Calculated properties

1. Sr₃MgY₃S₈ (space group R-3m, #166), neutral missing Y atom, 30 atoms per supercell, pure elements as reference: r2SCAN meta-GGA formation energy 5.65 eV
2. KCdCl3 (space group Imma), O substituting for Cl (4-fold site), 1 in 18: r2SCAN meta-GGA substitution energy 2.12 eV